Simulation summary

a free-standing (111) film of 5 cation layers cut from polar orthorhombic (Pca21) Hf0.5Zr0.5O2 (polar axis c, Hf and Zr in alternate planes, with 1 × (O replaced by 2 Cl) on each face per 45 Å² cell) was studied in one-shot HSE06 on r2SCAN+rVV10 orbitals and geometries (remark: this method missed its lab check; it may have no barrier to the lower form; only metastable; the k-mesh can miss a band edge), where its E_vac − E_VBM(bulk) at the positive polar surface equals 7.55 eV and its ionization energy from the bulk VBM at the negative polar surface equals 9.75 eV.
a free-standing (011) film of 6 cation layers cut from polar orthorhombic (Pca21) HfO2 (polar axis c, with 1 × (OH⁻ added on the positive face and H⁺ added on the negative face) per 37 Å² cell) was studied in r2SCAN+rVV10 (remark: not checked against measurements; sensitive to the arrangement of H; the k-mesh can miss a band edge), where its surface ionization energy at the positive end of the polarization equals 6.95 eV, its ionization potential (IP) of the negative polar face equals 5.77 eV, its electron affinity of the positive polar surface equals 2.76 eV, its EA of the negatively polarized surface equals 1.58 eV and its computed band-gap energy (counting any surface states) equals 4.19 eV.
Within r2SCAN+rVV10, a free-standing (001) film of 6 cation layers cut from monoclinic (P21/c) ZrO2 (1×2 cell, bare) (remark: not checked against measurements; the k-mesh can miss a band edge) is found to have an energy from the valence band maximum to the vacuum level (average of both surfaces) of 7.92 eV, an average electron affinity (EA) of the top and bottom surfaces of 3.60 eV and a computed band-gap energy (counting any surface states) of 4.33 eV.